First-principles data

Q: What does ωB97M-V//r2SCAN+rVV10 give for (1-ethyl-1,4-cyclohexadiene)(ethylbenzene)ruthenium adsorbed on a full inhibitor layer of (dimethylamino)trimethylsilane (bound by SiMe3(NMe2) + H* → SiC3H9* + C2H7N; 2.8 per nm²), less one molecule per cell, on OH-terminated amorphous SiO2 (4.1 OH nm⁻²) (1.45 nm² surface unit cell) (remark: not checked against measurements; one patch of a glass that a learned potential made; the slab has a lower form)?
A: The molecular adsorption energy (negative if bound) is -0.97 eV.

Task: estimate the HSE06 on r2SCAN+rVV10 geometries result for tetragonal (P42/nmc) ZrO2 with Sn on 25% of the cation sites (stress-free, one quasi-random Zr24Sn8O64 cell) (remark: the same calculation in r2SCAN+rVV10 missed its lab check; the tetragonal cell is distorted, and is tetragonal only on average).
Answer: E − E_Pca2_1 11.8 meV per formula unit

Q: What does r2SCAN+rVV10 give for the reaction Si-O + HBr → Si-Br + H-O of one molecule with one Si-O bond in p-OSG (SiCOH) with 2 CH3 per 3 Si (cell composition Si27C18O45H54) (final state, one site selected for a low TS, site geometry: d(Si–O) = 1.64 Å, ∠Si–O–Si = 133°, neighbors: 3 O + 1 C (attacked Si), 2 Si (leaving O)) (remark: the glass is a bond-switching model)?
A: The Si(attacked)–O(leaving) distance is 3.17 angstrom, the Si–Br_mol distance at the attacked Si is 2.26 angstrom, the distance d(Br–H) between the molecule's Br and the H being transferred is 2.35 angstrom and the distance of the transferred hydrogen atom from the leaving oxygen atom is 0.97 angstrom.

Q: What does HSE06 hybrid DFT give for interstitial O in a-InGaZnO4 cooled at a rate of 270 K ps⁻¹ (at a site where it rests at charge 0 as a peroxide ion, with O bonded to Zn at 1.91 Å, Ga at 2.05 Å, and O bonded to Ga at 1.98 Å, Zn at 1.99 Å, Fermi level at the conduction band minimum, against ½O2) (remark: a learned potential made the glass; not checked against measurements, and a related check on crystals missed; a single hole may be bound too weakly; one site in one model)?
A: The E^f (q = -1) is -0.19 eV.

Q: What does HSE06 ΔSCF on r2SCAN+rVV10 geometries give for an N atom (in C2H6N; bonded to 2 C, and to 2 La of the surface) of the adsorbed product of the step Hf(NMe2)4 → Hf(NMe2)3* + NMe2* on clean hexagonal La2O3(0001) (adsorbate coverage of 0.83 per nm²) (remark: its lab check passed, but had no case like this; the product may have lower forms; a little less sure, as it converged slowly)?
A: The E_B(N 1s) (adsorbate-free surface E_vac = 0, calibrated to one experimental line) is 401.94 eV.

Q: What does DFT (PBEsol) give for HfO2 in P21/c (baddeleyite, a < b < c, β = 100°, uniaxial tensile stress along [010]) (remark: not checked against measurements)?
A: The engineering tensile strain at peak stress is 11.2 %.

Q: What does harmonic transition-state theory on RPBE//rev-vdW-DF2 give for the reaction Co(acac)* → Co(CH3C(O)CHC(CH2)O)* + H* on Si-terminated CoSi2(111) (acac: acetylacetonate)?
A: The log₁₀ of the forward rate constant k_f (s⁻¹) at 200 °C is 0.6, the log₁₀ of the forward rate constant k_f (s⁻¹) at 300 °C is 2.7, the log₁₀ of the forward rate constant k_f (s⁻¹) at 400 °C is 4.2 and the lg(k_rev/s⁻¹) at 300 °C, site-normalised, unit coverages is 1.0.

Q: What does r2SCAN meta-GGA give for N on O's site in amorphous In-Ga-Zn oxide (In:Ga:Zn = 2:1:3) (at an O site originally bonded to In at 2.10 Å, In at 2.10 Å, Zn at 2.17 Å, In at 2.26 Å) (remark: a learned potential made the glass; not checked against measurements, and a related check on crystals missed; a single hole may be bound too weakly; one site in one model)?
A: The charge-state transition level (+/0) under the CBM is 0.47 eV, the charge-state transition level (0/-) under the CBM is 0.21 eV, the charge-state transition level (+/0) referenced to the VBM is 0.72 eV and the charge-state transition level (0/-) referenced to the VBM is 0.99 eV.

Task: estimate the transition-state theory on optB88-vdW//r2SCAN+rVV10 (no better than guessing on published processes) result for the initial uptake of AlCl3 after the inhibitor (dimethylamino)trimethylsilane (100 Pa; a layer with a one-molecule gap in each cell wherever it stays) on clean tungsten (110) versus OH-terminated amorphous SiO2 (4.1 OH/nm²) (P_prec = 10 Pa) (remark: r2SCAN+rVV10 missed its lab check on sticking probabilities; first steps on ideal surfaces, not a film's selectivity; one patch of a glass that a learned potential made; the reference surface relaxed to a lower form; the slab has a lower form; this approach missed its lab check on selectivity; uptake on SiO2 may be too high; uptake on W(110) may be too high).
Answer: log10 uptake rate on W(110) minus log10 uptake rate on SiO2 at 150 °C 0.0 and log10 uptake rate on W(110) minus log10 uptake rate on SiO2 at 250 °C 0.0

Task: estimate the r2SCAN+rVV10 result for wurtzite GaN with Sr on 8.33% of the cation sites and Ti on 8.33% of the cation sites (stress-free, one quasi-random Ga40Sr4Ti4N48 cell, uniform polarization reversal through the layered hexagonal structure) (remark: this method missed its lab check; real films switch at far lower fields).
Answer: intrinsic E_c from the steepest slope of the path (forward) 37.0 MV/cm and E_c (intrinsic, max. path slope, backward) 36.7 MV/cm

Q: What does r2SCAN+rVV10 give for polar orthorhombic (Pca21) ZrO2 with Sr on 6.25% of the cation sites and compensating vacancies on 3.12% of the O sites, with the dopants filling adjacent cation planes in turn, normal to the polar phase's c axis (stress-free, Zr30Sr2O62 cell, uniform polarization reversal with the polar and spacer layers swapping roles) (remark: not checked against measurements)?
A: The activation barrier for ferroelectric switching is 70.9 meV per formula unit, the ΔE between final and initial polarization states, E_final − E_initial, with dopants kept on their original sites is 55.9 meV per formula unit and the spontaneous polarisation along c, taken as half the switched charge is 44.8 μC/cm2.

Task: estimate the rev-vdW-DF2 on r2SCAN+rVV10 geometries result for single Y atom on freestanding pristine monolayer 1H-WS2 (remark: not checked against measurements; assumes that the spin changes freely).
Answer: ΔE‡ for passage through the sheet, relative to the landing site 5.47 eV